compound	space group	system	lab value	method	remark	result
wurtzite GaP (11-20)	-	film 7.7 angstroms in thickness	GaP (zinc-blende, F-43m): surface energy 1.9 J/m² ((110) face)	PBE+D3(BJ)	doubtful: it includes the strain energy of another functional's geometry	surface energy 0.92 J/m2
NaLuS2	R-3m	N substituting for S, 1 in 14	-	r2SCAN meta-GGA	-	substitution energy 3.83 eV
orthorhombic FeNi2	Pmmm, #47	-	-	MACE-MPA-0 (machine-learned potential)	-	lowest optical phonon at the zone centre (negative if imaginary) 96.82 cm⁻¹
monoclinic GaAlO3 (100)	-	film 11.9 angstroms in thickness	-	DFT (PBEsol)	doubtful: it includes the strain energy of another functional's geometry	surface energy 0.59 J/m2
Ta2NbC3	Immm	-	-	DFT (PBE)	-	lattice constant a 3.164 Å; lattice constant b 4.479 Å; lattice constant c 9.502 Å; density 12.11 g/cm³; mean distance to the nearest neighbour 2.232 Å; shortest distance between two atoms 2.229 Å
monoclinic InAlB4N6	Cm, #8	V(B)^{0} (site 2 of 4), pure-element reservoirs, 36-atom supercell	-	DFT (PBEsol)	-	formation energy 5.38 eV
ZrTi3Te4P2	-	neutral Ti vacancy (site 3 of 3) in a sheet, 20-atom cell	-	DFT (PBEsol)	doubtful	work function 4.93 eV
rhombohedral Bi2Se3	-	two-dimensional (2D) nanosheet, 1-layer slab	-	PBEsol+D3(BJ)	-	ionization energy 5.96 eV
LiRh2As	Fm-3m	-	-	DFT (PBEsol)	-	density of states within about 0.4 eV of the Fermi level 0.544 states/eV per atom
zinc-blende SiGe (110)	-	slab thickness 7.9 Å, H-passivated	-	PBE+D2	-	ionization energy 4.57 eV
C40 NbSi2 (0001)	P6422, #181	film 8.8 angstroms in thickness	NbSi2 (P6222): work function 4.18 eV (298 K)	DFT (PBE)	-	work function 4.00 eV
bcc Au (111)	-	film 13.1 angstroms in thickness	-	PBE+D3	-	density of states within about 0.2 eV of the Fermi level 0.264 states/eV per atom